| crystal | space group | functional | remark | result |
|---|---|---|---|---|
| BiYO4 | P2/c | r²SCAN | - | average Bader volume per Y atom 12.0 Å^3; average Bader volume per Bi atom 13.2 Å^3; average Bader volume per O atom 13.4 Å^3 |
| HfScPTe | R3m | r²SCAN | - | nearest-neighbour bond length d(Hf–P) 2.56 Å; nearest-neighbour bond length d(Sc–P) 2.61 Å; nearest-neighbour bond length d(Hf–Te) 2.96 Å |
| C13H11N3O3S | C2 | r²SCAN+rVV10 | - | mean net atomic charge of C from Bader analysis 0.40 e; mean net atomic charge of H from Bader analysis 0.08 e; mean net atomic charge of O from Bader analysis -1.17 e; mean net atomic charge of N from Bader analysis -0.95 e; mean net atomic charge of S from Bader analysis 0.29 e |
| ZnCdMg6O8 | P4/mmm | r²SCAN | - | modulus of elasticity in shear 105 GPa; modulus of elasticity in tension 261 GPa; lateral contraction ratio ν 0.24; volumetric mass density 4.69 g/cc; bulk modulus 165 GPa; universal anisotropy factor AU 0.14 |
| Ga2CoSc6 | P-62m | r²SCAN | - | free-carrier plasma frequency 2.69 eV; root mean square (RMS) electron velocity on the Fermi surface 3.27 ×10⁵ m/s; ρλ 24.8 ×10⁻¹⁶ Ω m²; lowest plasma frequency ωp 1.64 eV; largest principal value of ωp 4.05 eV; ρλ along the most favorable axis 12.1 ×10⁻¹⁶ Ω m² |
| VCsCl3 | P63/mmc | r²SCAN+U+rVV10 | - | mean-field estimate of the ordering temperature 507 K; Weiss constant θ -540 K; energy span of the magnon dispersion 85 meV; largest spin-wave velocity 38 km s⁻¹ |
| LaPd2Si2 | P4/nmm | r²SCAN | - | resistivity–mean free path product along the worst axis 27.6 ×10⁻¹⁶ Ω m² |
| Zr3TiSb4 | R3 | r²SCAN | - | interband ε2 at 0.5 eV 25; interband ε2 at 0.75 eV 18; interband ε2 at 1 eV 20; interband ε2 at 1.25 eV 21; interband ε2 at 1.5 eV 20; interband ε2 at 2 eV 18 |
| DyNbO4 | C2/c | r²SCAN | - | elastic tensor component C44 58.6 GPa; elastic tensor component C55 86.4 GPa; elastic tensor component C66 56.7 GPa; elastic tensor component C15 28.3 GPa; elastic tensor component C25 -2.4 GPa; elastic tensor component C35 -26.3 GPa |
| V2OF5 | P1 | r²SCAN+U | - | elastic tensor component C24 -26.0 GPa; elastic tensor component C25 -1.5 GPa; elastic tensor component C26 -3.7 GPa; elastic tensor component C34 5.1 GPa; elastic tensor component C35 -7.0 GPa; elastic tensor component C36 0.7 GPa |
| K5AuO2Te | P4/mmm | HSE | - | calculated minimum direct band gap 2.60 eV; calculated SOC-corrected band gap 2.27 eV; calculated min. direct gap (incl. SOC) 2.52 eV |
| MgFe3Cr2V(PO4)6 | P1 | r²SCAN+U | - | electron effective mass at 5° from [101] 25 m_0 |
| Pt2Mg3Si2 | Pbcm | r²SCAN | - | heat of formation -0.72 eV atom⁻¹ |
| InZn16Sc2 | R3m | r²SCAN | - | λ at the reflectance dip 620 nm; R_min at the reflectivity dip 59 % |
| Ca2ZnAl7 | P4mm | r²SCAN | - | heat of formation -0.27 eV atom⁻¹ |
| Co3Y4 | R-3m | r²SCAN | - | nearest-neighbour bond length d(Y–Co) 2.87 Å |
| Zn4V3 | P63/m | r²SCAN | With all its spins parallel, the crystal lies 44 meV per spin above this order in r2SCAN, which is far less than in the model. So its spins don't follow the model, and none of these values can be relied on | ⟨μ_spin(V)⟩ including induced moments 1.54 μ_B |
| Ta4K2O11 | R-3c | r²SCAN shifted to the HSE06 gap | - | real part of the refractive index at 589 nm with the electric field perpendicular to c 2.14; n (E ∥ c, λ = 589 nm) 2.23 |
| PtLa2 | Pnma | r²SCAN | - | interband ε2 at 3 eV 6.8; interband ε2 at 5 eV 9.3 |
| ZrCuKF7 | Cmcm | HSE | - | calculated minimum direct band gap 5.03 eV |
| Mn3K2S4 | P2/c | r²SCAN | - | conduction-band effective mass 5.80 m_0 |
| PuI3Br | Imma | r²SCAN+rVV10 | - | heat of formation -1.18 eV atom⁻¹ |
| Th3Ir2Ge4 | C2/m | r²SCAN | - | lightness (L*) 74; CIELAB a* 1; CIELAB yellow-blue coordinate b* -1; CIELAB chroma 1 |
| La2AsH3 | C2/m | r²SCAN | - | electron m* (∥ b) 0.26 m_0; electron effective mass along a direction 30° from the reciprocal axis c* 0.40 m_0; electron effective mass at 10° from [10−1] 3.0 m_0 |